Computed values

## wurtzite zinc selenide (P6_3mc)
PBEsol results
mean κ_lat (T = 300 K): 16.82 W/mK
κL (⊥ c, 300 K): 16.36 W/mK
c-axis lattice thermal conductivity at 300 K: 17.75 W/mK
κl,avg (300 K, no isotope scattering): 17.57 W/mK
measured: ZnSe (F-43m): thermal conductivity = 0.19 W/(cm K) (300 K, lattice part); ZnSe (cubic, F-43m): thermal conductivity = 18 W/(m K) (single crystal)

## zinc-blende BeSe (F-43m)
r2SCAN results
mean κ_lat (T = 300 K): 102.5 W/mK
κl,avg (300 K, no isotope scattering): 247.5 W/mK

## silver gallium selenide (AgGaSe2) (P-4m2)
PET-OMAD-S (machine-learned potential) results
mean κ_lat (T = 300 K): 1.867 W/mK
κL (⊥ c, 300 K): 2.022 W/mK
c-axis lattice thermal conductivity at 300 K: 1.557 W/mK
κl,avg (300 K, no isotope scattering): 1.876 W/mK
measured: AgGaSe2 (I-42d): thermal conductivity = 1.1 W/(m K) (single crystal, in the basal plane), thermal conductivity = 1 W/(m K) (single crystal, along c); AgGaSe2 (chalcopyrite, I-42d): thermal conductivity = 0.011 W/(cm K) (single crystal)

## Al2PAs (P-4m2)
PET-MAD-S 1.6+D3(BJ) (machine-learned potential) results
mean κ_lat (T = 300 K): 68.47 W/mK
κL (⊥ c, 300 K): 73.25 W/mK
c-axis lattice thermal conductivity at 300 K: 58.91 W/mK
κl,avg (300 K, no isotope scattering): 68.47 W/mK

## zinc-blende indium antimonide (F-43m), P = 2 GPa
PET-OMAD-S+D3(BJ) (machine-learned potential) results
mean κ_lat (T = 300 K): 11.18 W/mK
κl,avg (300 K, no isotope scattering): 11.24 W/mK
measured: InSb (cubic, F-43m) at ambient pressure: thermal conductivity = 0.17 W/(cm K) (300 K)

## ZnCd3O4 (P-43m)
PET-MAD-S 1.6 (machine-learned potential) results
mean κ_lat (T = 300 K): 11.10 W/mK
κl,avg (300 K, no isotope scattering): 11.52 W/mK

## antifluorite sodium oxide
r2SCAN results
mean κ_lat (T = 300 K): 11.11 W/mK
κl,avg (300 K, no isotope scattering): 11.11 W/mK

## LiLuTe2 (P3m1)
r2SCAN results
mean κ_lat (T = 300 K): 3.740 W/mK
κL (⊥ c, 300 K): 4.434 W/mK
c-axis lattice thermal conductivity at 300 K: 2.353 W/mK
κl,avg (300 K, no isotope scattering): 3.779 W/mK